r2SCAN+rVV10 gives a Cl atom (bonded to Si; Cl-Si 2.09 Å; one of 2 alike) of intact adsorbed Si2Cl6 on clean GaN(10-10) (coverage 1.01 per nm²) (remark: partly dissociated, with a bond stretched by over 18%; at best metastable, as a reacted form is lower) a height above the adsorbate-free surface's top heavy atom of 3.2 Å.

r2SCAN+rVV10 gives a Cl atom (bonded to Nb, and to Hf of the surface; Cl-Nb 2.58 Å, Cl-surface Hf 2.81 Å) of intact adsorbed NbCl5 on surface-hydroxylated m-HfO$_{2}$(-111) (2.3 OH_t and 2.3 OH_br per nm²) (coverage 0.76 per nm²) (remark: a bond of the surface opens) a height above the adsorbate-free surface's top heavy atom of 0.7 Å.